When pseudomorphic Fe on Pt(111) is calculated with r2SCAN+rVV10, the lower principal misfit strain (positive if stretched) (against its own bcc (110)) is -2.8 %, the higher principal misfit strain (positive if stretched) (against its own bcc (110)) is 19.1 % and the biaxial misfit strain (positive if stretched) (against fcc (111) at the same volume per atom) is 9.1 %.
We ran PBEsol on r2SCAN+rVV10 geometries on a free-standing (100) slab of polar orthorhombic (Pca21) Hf$_{0.5}$Zr$_{0.5}$O$_2$ with 6 cation layers (each surface takes up 2 O as peroxide per 26 Å² cell, polar direction c, Hf and Zr ordered in alternate layers) (remark: not checked against measurements) and found that its surface energy (mean of both faces, relative to the crystal and free O2 at 0 K) is 1.84 J/m2, its energy relative to the bulk monoclinic (P21/c) phase and free O2 at 0 K is 542.8 meV per cation, its energy of the crystal that it was cut from relative to the bulk monoclinic (P21/c) phase is 55.2 meV per cation, its energy change from the bare film (per O added as a peroxide, taking up O2, negative if favorable) is 0.234 eV and its vacuum level at the polarization's positive face minus that at its negative face is -0.14 eV.
We ran one-shot HSE06 on r2SCAN+rVV10 orbitals and geometries on a substrate-free ultrathin film of anatase-type TiO$_2$ (parent space group I41/amd, (101) orientation, 4 cation layers) (2 added O per 39 Å² on each face, bound as peroxide, 2×1 supercell) (remark: not checked against measurements; the k-mesh can miss a band edge) and found that its ionisation energy (mean of both faces) is 8.11 eV.
When LiIr$_3$ in No. 44 (r2SCAN-optimized geometry with lattice parameters a < c < b) is calculated with PBEsol, the ballistic conductance per area (across the (001) plane) is 0.839 ×10¹⁵ S/m², the ballistic conductance per area (across the (100) plane) is 1.17 ×10¹⁵ S/m², the ballistic conductance per area (across the (010) plane) is 0.722 ×10¹⁵ S/m², the ballistic conductance per area (across the (110) plane) is 1.15 ×10¹⁵ S/m², the ballistic conductance per area (across the (101) plane) is 1.11 ×10¹⁵ S/m² and the ballistic conductance per area (across the (011) plane) is 0.847 ×10¹⁵ S/m².